a shorted capacitor of wurtzite Al0.67Sc0.33N (0001) between Pt(111) electrodes, 8 cation planes thick, ordered alloy with zigzag chains of the rarer cation, fcc Pt strained to fit the film, abrupt single-domain model, with Nb in place of the metal of the electrode's first plane at its top interface, polarized toward the top interface; HSE06 band edges on the r2SCAN+rVV10 line-up (remark: this method missed its lab check; an electrode reconstructed); electron Schottky barrier height with polarization pointing away from the interface: 2.18 eV; Φ_n (P pointing toward the interface): 2.02 eV; depth of the valence-band maximum below the electrode Fermi level (P away from the interface): 2.00 eV; hole Schottky barrier height with polarization pointing toward the interface: 2.15 eV
a shorted capacitor of wurtzite Al0.86Sc0.14N (0001) between N-ended NbN(111) electrodes, 8 cation planes thick, ordered alloy with zigzag chains of the rarer cation, rock-salt NbN strained to fit the film, single domain; RPBE on r2SCAN+rVV10 geometries (remark: the same calculation in HSE06 missed its lab check; an electrode reconstructed; an interface reacted); electron Schottky barrier height with polarization pointing away from the interface: 2.83 eV; Φ_n (P pointing toward the interface): 2.26 eV; depth of the valence-band maximum below the electrode Fermi level (P away from the interface): 0.43 eV; hole Schottky barrier height with polarization pointing toward the interface: 0.99 eV
ferroelectric o-phase (Pca21) HfO₂ (001) layer between two grounded Pd (111) contacts, 8 cation layers thick, fcc Pd strained to match the film, abrupt interfaces, single domain, polarization referenced to cubic fluorite; self-consistent HSE06 on r2SCAN+rVV10 geometries (remark: the same calculation in HSE06 missed its lab check; the electrode is strained by up to 5.3%; an electrode reconstructed; a hybrid is unreliable in the metal); electron Schottky barrier height with polarization pointing away from the interface: 3.20 eV; Φ_n (P pointing toward the interface): 3.96 eV; depth of the valence-band maximum below the electrode Fermi level (P away from the interface): 2.97 eV; hole Schottky barrier height with polarization pointing toward the interface: 2.21 eV
ferroelectric o-phase (Pca21) Hf₀.₅Zr₀.₅O₂ (001) layer between two grounded Re (0001) contacts, d = 8 cation planes, ordered cation sublattice, hcp Re strained to be commensurate with the film, one domain, abrupt junctions, P referred to the cubic fluorite parent phase; r2SCAN+rVV10 (remark: the same calculation in HSE06 missed its lab check; the electrode is strained by up to 5.5%); electron Schottky barrier height with polarization pointing away from the interface: 1.55 eV; Φ_n (P pointing toward the interface): 2.47 eV; depth of the valence-band maximum below the electrode Fermi level (P away from the interface): 3.09 eV; hole Schottky barrier height with polarization pointing toward the interface: 2.17 eV
a shorted capacitor of tetragonal (P4mm) KNbO3 (001) between Pt(001) electrodes, 16 cation planes thick, ending in NbO2 below and KO above, fcc Pt strained to fit the film, abrupt single-domain model, polarized toward the top interface, reached by spontaneous reversal from the opposite polarity; r2SCAN+rVV10 (remark: the same calculation in HSE06 missed its lab check; a band edge is near the Fermi level in r2SCAN+rVV10, so carriers may spill into the film); electron Schottky barrier height with polarization pointing away from the interface: 0.04 eV; Φ_n (P pointing toward the interface): 0.11 eV; depth of the valence-band maximum below the electrode Fermi level (P away from the interface): 1.94 eV; hole Schottky barrier height with polarization pointing toward the interface: 1.87 eV
shorted MFM capacitor with a Pca21 HfO₂(001) ferroelectric layer and LaNiO₃(001) electrodes (LaO termination), film of 8 cation planes, cubic perovskite LaNiO₃ strained to match the film, sharp interfaces with a single domain, polarization referenced to cubic fluorite; r2SCAN+rVV10 (remark: the same calculation in HSE06 missed its lab check; the electrode is strained by up to 6.6%; an electrode reconstructed); electron Schottky barrier height with polarization pointing away from the interface: 3.29 eV; Φ_n (P pointing toward the interface): 2.95 eV; depth of the valence-band maximum below the electrode Fermi level (P away from the interface): 1.63 eV; hole Schottky barrier height with polarization pointing toward the interface: 1.98 eV
ferroelectric o-phase (Pca21) ZrO₂ (111) layer between two grounded Ru (0001) contacts, 6 cation planes thick, hcp Ru strained to fit the film, abrupt single-domain model, polarization counted from cubic fluorite, with 1/2 N added for each outermost cation at its top interface, polarized away from the top interface; LDA on r2SCAN+rVV10 geometries (remark: the same calculation in HSE06 missed its lab check); electron Schottky barrier height with polarization pointing away from the interface: 1.60 eV; Φ_n (P pointing toward the interface): 1.56 eV; depth of the valence-band maximum below the electrode Fermi level (P away from the interface): 2.18 eV; hole Schottky barrier height with polarization pointing toward the interface: 2.21 eV
Mo(110)/wz-Al₀.₆₇Sc₀.₃₃N(0001)/Mo(110) heterostructure under short-circuit conditions, 8 cation planes thick, ordered alloy with zigzag chains of the rarer cation, bcc Mo strained to fit the film, single domain, with Mg in place of all the outermost cations at its top interface, polarized toward the top interface; spin-polarized r2SCAN+rVV10 on geometries relaxed without spin (remark: the same calculation in HSE06 missed its lab check; an interface reacted); electron Schottky barrier height with polarization pointing away from the interface: 0.80 eV; Φ_n (P pointing toward the interface): 1.04 eV; depth of the valence-band maximum below the electrode Fermi level (P away from the interface): 2.38 eV; hole Schottky barrier height with polarization pointing toward the interface: 2.14 eV
a shorted capacitor of wurtzite Al0.86Sc0.14N (0001) between N-ended TaN(111) electrodes, 8 cation planes thick, ordered alloy with zigzag chains of the rarer cation, rock-salt TaN strained to fit the film, abrupt single-domain model; RPBE on r2SCAN+rVV10 geometries (remark: the same calculation in HSE06 missed its lab check; an electrode reconstructed); electron Schottky barrier height with polarization pointing away from the interface: 2.16 eV; Φ_n (P pointing toward the interface): 2.08 eV; depth of the valence-band maximum below the electrode Fermi level (P away from the interface): 1.33 eV; hole Schottky barrier height with polarization pointing toward the interface: 1.41 eV
ferroelectric o-phase (Pca21) Hf₀.₅Zr₀.₅O₂ (001) layer between two grounded W (110) contacts, 8 cation planes thick, ordered alloy, bcc W strained to fit the film, single domain, polarization counted from cubic fluorite, with Ge in place of all the outermost cations at its top interface, polarized away from the top interface; LDA on r2SCAN+rVV10 geometries (remark: the same calculation in HSE06 missed its lab check; an interface reacted); electron Schottky barrier height with polarization pointing away from the interface: 2.37 eV; Φ_n (P pointing toward the interface): 1.70 eV; depth of the valence-band maximum below the electrode Fermi level (P away from the interface): 1.65 eV; hole Schottky barrier height with polarization pointing toward the interface: 2.33 eV
T-phase (P4mm) PbZr₀.₅Ti₀.₅O₃ (001) layer between two grounded Pt (001) contacts, 16 cation planes thick, ending in (Zr,Ti)O2 below and PbO above, ordered alloy, fcc Pt strained to fit the film, abrupt single-domain model, polarized toward the top interface; PBEsol on r2SCAN+rVV10 geometries (remark: the same calculation in HSE06 missed its lab check); electron Schottky barrier height with polarization pointing away from the interface: 1.21 eV; Φ_n (P pointing toward the interface): 1.01 eV; depth of the valence-band maximum below the electrode Fermi level (P away from the interface): 1.18 eV; hole Schottky barrier height with polarization pointing toward the interface: 1.39 eV
a shorted capacitor of tetragonal (P4mm) PbZr0.5Ti0.5O3 (001) between Ir-ended IrAl(001) electrodes, 17 cation planes thick, ending in (Zr,Ti)O2, ordered alloy, CsCl-type IrAl strained to fit the film, abrupt single-domain model; HSE06 band edges on the r2SCAN+rVV10 line-up (remark: this method missed its lab check; the electrode is strained by up to 5.7%; sensitive to the k-mesh; carriers spilled into the film in r2SCAN+rVV10, so barriers and fields reflect a pinned band edge, not the interface); electron Schottky barrier height with polarization pointing away from the interface: 1.42 eV; Φ_n (P pointing toward the interface): 0.03 eV; depth of the valence-band maximum below the electrode Fermi level (P away from the interface): 2.14 eV; hole Schottky barrier height with polarization pointing toward the interface: 3.52 eV
ferroelectric o-phase (Pca21) HfO₂ (001) layer between two grounded W (110) contacts, 8 cation planes thick, bcc W strained to fit the film, abrupt single-domain model, polarization counted from cubic fluorite, with 1 O added for each outermost cation at its top interface, polarized away from the top interface; r2SCAN+rVV10 (remark: the same calculation in HSE06 missed its lab check); electron Schottky barrier height with polarization pointing away from the interface: 2.14 eV; Φ_n (P pointing toward the interface): 2.33 eV; depth of the valence-band maximum below the electrode Fermi level (P away from the interface): 2.83 eV; hole Schottky barrier height with polarization pointing toward the interface: 2.64 eV
a shorted capacitor of tetragonal (P4mm) KNbO3 (001) between Ru-ended RuAl(001) electrodes, 16 cation planes thick, ending in NbO2 below and KO above, CsCl-type RuAl strained to fit the film, abrupt single-domain model, polarized toward the top interface; spin-polarized r2SCAN+rVV10 on geometries relaxed without spin (remark: the same calculation in HSE06 missed its lab check; the electrode is strained by up to 5.8%; sensitive to the k-mesh; carriers spilled into the film in r2SCAN+rVV10, so barriers and fields reflect a pinned band edge, not the interface); electron Schottky barrier height with polarization pointing away from the interface: 0.44 eV; Φ_n (P pointing toward the interface): -0.24 eV; depth of the valence-band maximum below the electrode Fermi level (P away from the interface): 1.53 eV; hole Schottky barrier height with polarization pointing toward the interface: 2.22 eV
Pd(001)/wz-AlN(0001)/Pd(001) heterostructure under short-circuit conditions, 8 cation layers thick, fcc Pd strained to match the film, abrupt interfaces, single domain; r2SCAN+rVV10 (remark: the same calculation in HSE06 missed its lab check); electron Schottky barrier height with polarization pointing away from the interface: 3.62 eV; Φ_n (P pointing toward the interface): 3.15 eV; depth of the valence-band maximum below the electrode Fermi level (P away from the interface): 1.29 eV; hole Schottky barrier height with polarization pointing toward the interface: 1.76 eV
shorted metal-ferroelectric-metal structure of Pca2_1 Hf₀.₅Zr₀.₅O₂(001) with Ti-terminated TiN(111) as top and bottom electrodes, N = 8 cation planes, ordered alloy, strained rock-salt TiN fitted to the film, atomically sharp single-domain model, polarization referenced to cubic fluorite, Nb replacing the electrode metal in the plane touching the top interface, polarization directed toward the top interface; LDA on r2SCAN+rVV10 geometries (remark: the same calculation in HSE06 missed its lab check); electron Schottky barrier height with polarization pointing away from the interface: 0.79 eV; Φ_n (P pointing toward the interface): 1.55 eV; depth of the valence-band maximum below the electrode Fermi level (P away from the interface): 3.22 eV; hole Schottky barrier height with polarization pointing toward the interface: 2.46 eV
a shorted capacitor of tetragonal (P4mm) PbZr0.5Ti0.5O3 (001) between Rh-ended RhAl(001) electrodes, 17 cation planes thick, ending in PbO, ordered alloy, CsCl-type RhAl strained to fit the film, abrupt single-domain model; TASK on r2SCAN+rVV10 geometries (remark: the same calculation in HSE06 missed its lab check; the electrode is strained by up to 5.2%); electron Schottky barrier height with polarization pointing away from the interface: 1.69 eV; Φ_n (P pointing toward the interface): 1.23 eV; depth of the valence-band maximum below the electrode Fermi level (P away from the interface): 1.72 eV; hole Schottky barrier height with polarization pointing toward the interface: 2.18 eV
a shorted capacitor of wurtzite ZnO (0001) between W-ended WN(0001) electrodes, 8 cation planes thick, NiAs-type WN strained to fit the film, single domain; r2SCAN+rVV10 (remark: the same calculation in HSE06 missed its lab check; an interface reacted; carriers spilled into the film in r2SCAN+rVV10, so barriers and fields reflect a pinned band edge, not the interface); electron Schottky barrier height with polarization pointing away from the interface: 0.22 eV; Φ_n (P pointing toward the interface): -1.34 eV; depth of the valence-band maximum below the electrode Fermi level (P away from the interface): 0.98 eV; hole Schottky barrier height with polarization pointing toward the interface: 2.53 eV
polar o-phase (Pca21) Hf₀.₅Zr₀.₅O₂(001) with RuAl(110) top and bottom contacts shorted together, 8 cation planes thick, ordered alloy, CsCl-type RuAl strained to fit the film, abrupt single-domain model, polarization counted from cubic fluorite, with 1/2 O added and 1/2 H added for each outermost cation at its top interface, polarized away from the top interface; RPBE on r2SCAN+rVV10 geometries (remark: the same calculation in HSE06 missed its lab check); electron Schottky barrier height with polarization pointing away from the interface: 1.44 eV; Φ_n (P pointing toward the interface): 1.54 eV; depth of the valence-band maximum below the electrode Fermi level (P away from the interface): 2.72 eV; hole Schottky barrier height with polarization pointing toward the interface: 2.62 eV
short-circuited CoSi₂(001)/Hf₀.₅Zr₀.₅O₂(001)/CoSi₂(001) capacitor with a ferroelectric Pca2_1 film and Si-terminated electrodes, 8 cation planes thick, ordered alloy, fluorite-type CoSi2 strained to fit the film, abrupt single-domain model, polarization counted from cubic fluorite, with 1 O added for each outermost cation at its top interface, polarized toward the top interface; r2SCAN+rVV10 (remark: the same calculation in HSE06 missed its lab check; the electrode is strained by up to 5.1%; an electrode reconstructed); electron Schottky barrier height with polarization pointing away from the interface: 1.46 eV; Φ_n (P pointing toward the interface): 1.16 eV; depth of the valence-band maximum below the electrode Fermi level (P away from the interface): 3.13 eV; hole Schottky barrier height with polarization pointing toward the interface: 3.43 eV
shorted metal-ferroelectric-metal structure of Pca2_1 ZrO₂(001) with Hf-terminated HfN(111) as top and bottom electrodes, NaCl-type HfN strained onto a film of 8 cation planes, sharp-interface monodomain model, polarization relative to the cubic CaF₂-type structure; PBEsol with a finer k-mesh on r2SCAN+rVV10 geometries (remark: the same calculation in HSE06 missed its lab check; a band edge is near the Fermi level in r2SCAN+rVV10, so carriers may spill into the film; electrons in the film probably pin an interface's barrier); Φ_n (P pointing toward the interface): 0.16 eV
zero-bias junction of w-Ga₀.₆₇Sc₀.₃₃N(0001) with N-terminated HfN(111) on both sides, 8 cation planes in the film, cation-ordered with zigzag chains of the minority species, lattice mismatch taken up by straining the rock-salt HfN, sharp-interface monodomain model; r2SCAN+rVV10 (remark: the same calculation in HSE06 missed its lab check; an electrode reconstructed); electron Schottky barrier height with polarization pointing away from the interface: 2.81 eV; Φ_n (P pointing toward the interface): 1.23 eV; depth of the valence-band maximum below the electrode Fermi level (P away from the interface): 0.60 eV; hole Schottky barrier height with polarization pointing toward the interface: 2.18 eV
Ag(111)/wz-ZnO(0001)/Ag(111) heterostructure under short-circuit conditions, 8 cation layers thick, fcc Ag strained to match the film, abrupt interfaces, single domain; LDA on r2SCAN+rVV10 geometries (remark: the same calculation in HSE06 missed its lab check; sensitive to the k-mesh; a band edge is near the Fermi level in r2SCAN+rVV10, so carriers may spill into the film); electron Schottky barrier height with polarization pointing away from the interface: -0.24 eV; Φ_n (P pointing toward the interface): -0.54 eV; depth of the valence-band maximum below the electrode Fermi level (P away from the interface): 1.00 eV; hole Schottky barrier height with polarization pointing toward the interface: 1.29 eV
ferroelectric o-phase (Pca21) ZrO₂ (001) layer between two grounded W (110) contacts, 8 cation planes thick, bcc W strained to fit the film, abrupt single-domain model, polarization counted from cubic fluorite, with 1/2 H added for each outermost cation at its top interface, polarized away from the top interface; LDA on r2SCAN+rVV10 geometries (remark: the same calculation in HSE06 missed its lab check); electron Schottky barrier height with polarization pointing away from the interface: 1.26 eV; Φ_n (P pointing toward the interface): 1.58 eV; depth of the valence-band maximum below the electrode Fermi level (P away from the interface): 2.55 eV; hole Schottky barrier height with polarization pointing toward the interface: 2.23 eV